Calculated properties

compound & space group & system & method & remark & result \\
\hline
SiCl4 & I-43m & at 0.5 GPa & r2SCAN+D3(BJ) & - & optical absorption threshold at 10 per micron 6.948 eV; reflectance at 589 nm 6.299 %; RI at 589 nm 1.670; k (589 nm) 0.000; RI at 193 nm 2.036; k (193 nm) 0.001 \\
RaCaScSbO6 & F-43m, #216 & - & MVS & doubtful & hole effective mass mh* harmonically averaged over directions 1.259 m₀ \\
V5AuC2 & Immm, #71 & - & PET-MAD-S 1.6 (machine-learned potential) & - & heat of formation -0.4 eV/atom \\
In3Al4As4Sb3 & R3m, #160 & - & HSE06 & doubtful: it includes the strain energy of another functional's geometry & heat of formation -0.4 eV/atom \\